C$_{2}$SiTi (P3m1), (11$\bar{2}$0) face, 8.0 Å film
functional: PW91
electron affinity: 3.47 eV

Al$_{2}$LaO$_{6}$Y (R32)
functional: PBEsol
formation energy: -3.35 eV/atom

AlGa$_{2}$Li$_{3}$S$_{6}$ (C2), 2D sheet, 2 layers
functional: HSE06@PBE
theoretical band gap: 3.31 eV

GeSiZr$_{2}$ (Pmn2$_{1}$), $\mathrm{Ga_{Si}}$, 25% Ga
functional: PBEsol
lattice constant a: 3.818 Å
lattice constant b: 7.037 Å
lattice constant c: 5.346 Å
mean distance from the doped site to its 9 nearest neighbours: 2.764 Å
change in volume per atom: 0.891 %

BiSbSeTe$_{2}$ (C2/m), 2D sheet, 1 layer
functional: PBE+D3(BJ)
cleavage energy: 0.43 J/m2

Cu$_{3}$Ga (P6$_{3}$/mmc), (0001) face, 6.4 Å film
functional: PW91
density of states within about 0.2 eV of the Fermi level: 0.431 states/eV per atom

WTaTe4 (P-6m2), Bi substituting for Ta, 1 in 4
functional: rev-vdW-DF2
substitution energy: 2.37 eV

BaO$_{6}$SnSrTi (F$\bar{4}$3m)
functional: MACE-MPA-0 (machine-learned potential)
formation energy: -2.79 eV/atom

La2SnS5 (Pbam), (100) surface, 7.9 Å film
functional: PBE
electron affinity: 5.24 eV

MnB$_{2}$ (manganese diboride) (P6/mmm), neutral $\mathrm{Vac_{B}}$, 24-atom cell, B-rich
functional: r2SCAN+rVV10
remark: doubtful: it includes the strain energy of another functional's geometry
formation energy: 0.81 eV

N$_{2}$NbTa (P$\bar{3}$m1), (10$\bar{1}$0) face, 5.1 Å film
functional: PBE
surface energy: 2.02 J/m2

CdCl$_{6}$Hf (R3), 2D sheet, 2 layers
functional: LDA
theoretical smallest direct gap: 3.539 eV

MoN$_{4}$Nb$_{2}$Ti (P$\bar{3}$m1), $\mathrm{Mn_{Ti}}$, 1 in 4
functional: PBE
remark: doubtful
lattice constant a: 2.900 Å
lattice constant c: 11.32 Å
mean distance from the doped site to its 6 nearest neighbours: 2.115 Å
change in volume per atom: -1.240 %

AlPbZr$_{4}$ (P$\bar{6}$m2)
functional: EAM (force field)
remark: without LO-TO splitting
highest zone-center phonon frequency: 190 cm-1

chalcopyrite CGSe, (110) face, 8.0 Å film
functional: HSE06
ionization energy: 5.88 eV

2H-carborundum (P6$_{3}$mc)
functional: PBE
formation energy: -0.27 eV/atom
observed: SiC (phase not stated): formation enthalpy = -65.3 kJ/mol (298 K, marked uncertain)